Calculated properties

formula; symmetry; method; remark; energy of mixing ΔE_mix (reference states: Pd3Te4 and Pd3Se4, both in space group C2/m) [meV per atom]
Pd3Te3Se; Cm; SG4; doubtful: it includes the strain energy of another functional's geometry; 8.234